With DFT (r2SCAN), we obtain for V2W5 (space group C2/m, monoclinic) a maximum ρλ over the transport axes of 9.90 ×10⁻¹⁶ Ω m².
Calculations on Y2TaRh4Ge3 (space group P-4m2, tetragonal) with DFT (r2SCAN) yield a maximum ρλ over the transport axes of 87.6 ×10⁻¹⁶ Ω m².